We ran rev-vdW-DF2 on CrVSe2Te2 in P-6m2 (+3% biaxial strain in the (0001) plane, other dimensions held) and found that its density of states within about 0.2 eV of the Fermi energy is 0.689 states/eV per atom, its near-EF spin polarization is 41.25 %, its largest local magnetic moment (spin contribution) is 2.306 μB, its E_strained − E_unstrained is 24.29 meV atom⁻¹ and its mean in-plane normal stress in the tension-positive convention is -0.624 GPa. When Ir2GeSi in Pmn21, No. 31 is calculated with DFT-PBE, the density of states within about 0.2 eV of the Fermi energy is 0.476 states/eV per atom. We ran revTPSS on W2CoNi in Pmmm, No. 47 ((001) plane strained biaxially by +1.5%) and found that its density of states within about 0.2 eV of the Fermi energy is 0.752 states/eV per atom and its avg. Fermi velocity vF is 3.635 10⁵ m/s. When Ti2PdNiSi4 in Pm, No. 6 (at a pressure of 4.5 GPa) is calculated with AM05, the density of states within about 0.2 eV of the Fermi energy is 0.441 states/eV per atom. When Fe3PbSn in R-3m, No. 166 is calculated with DFT-PBE, the density of states within about 0.2 eV of the Fermi energy is 0.568 states/eV per atom and the largest local magnetic moment (spin contribution) is 2.234 μB. We ran DFT (LDA) on Ti2CrN3 in P-3m1, No. 164 and found that its density of states within about 0.2 eV of the Fermi energy is 0.487 states/eV per atom, its near-EF spin polarization is 17.30 % and its largest local magnetic moment (spin contribution) is 2.175 μB. When CuSb2Au in Cmmm, No. 65 is calculated with MS2, the density of states within about 0.2 eV of the Fermi energy is 0.392 states/eV per atom. We ran rVV10 on SiSI2 in C2/m, No. 12 (-1.5% [010] uniaxial strain) and found that its density of states within about 0.2 eV of the Fermi energy is 0.404 states/eV per atom, its E_strained − E_unstrained is 1.177 meV atom⁻¹ and its uniaxial stress σ (positive in tension) is -0.880 GPa. When AlB2-type HfB2 in P6/mmm, No. 191 is calculated with rSCAN, the density of states within about 0.2 eV of the Fermi energy is 0.091 states/eV per atom. When Zr2MnCoSe2 in R3m, No. 160 ((0001) plane strained biaxially by -2%) is calculated with DFT (LDA) (remark: doubtful), the density of states within about 0.2 eV of the Fermi energy is 0.061 states/eV per atom. We ran WC on cubic perovskite CaMoO3 in Pm-3m and found that its density of states within about 0.2 eV of the Fermi energy is 0.366 states/eV per atom. When CoZn in P-6m2, No. 187 ((0001) plane strained biaxially by +1.5%) is calculated with WC, the density of states within about 0.2 eV of the Fermi energy is 1.143 states/eV per atom, the avg. Fermi velocity vF is 2.554 10⁵ m/s, the near-EF spin polarization is -61.70 % and the largest local magnetic moment (spin contribution) is 1.337 μB.